Al-incorporated HfO2/SiO2 on Si(001), O atom (bonded to 1 Si at 1.60 Å and 1 Al at 1.80 Å with an angle of 141°; 0.7 Å into the amorphous HfO2 from the SiO2/HfO2 interface nearest the channel's upper face) in a stack / PBEsol ΔSCF on HSE06 geometries (remark: atoms' shifts narrowly missed their lab check; one small model of the interface; includes this model's interface dipole) / O 1s CLS (ref. mean BE inside a-SiO2 on the upper channel surface) -0.55 eV / initial-state component of the O 1s binding-energy shift, referenced to the average peak position inside the a-SiO2 on the channel's top surface -0.11 eV / O 1s BE shift due to final-state effects, relative to the average line inside the amorphous SiO2 layer on the upper side of the channel -0.44 eV